DFT results

When TiAlCr2N4 [Pmm2] (at 4.5 GPa) is calculated with DFT-r2SCAN, the lattice parameter along the a axis is 2.933 Å, the b lattice parameter is 4.142 Å, the cell parameter along the c axis is 5.818 Å, the crystal density is 5.517 g/cm3, the average distance from each atom to its closest neighbor is 2.041 Å and the mean distance between the aluminum site and the 6 closest atoms is 2.040 Å.
When MgHf₄N₅ [I4/m, no. 87] (under uniaxial strain of +0.75% in the [001] direction) is calculated with DFT-r2SCAN, the lattice parameter along the a axis is 7.083 Å, the cell parameter along the c axis is 4.503 Å, the crystal density is 11.88 g/cm3, the average distance from each atom to its closest neighbor is 2.221 Å, the smallest first-neighbour distance of magnesium is 2.219 Å and the maximum first-shell bond length around magnesium is 2.252 Å.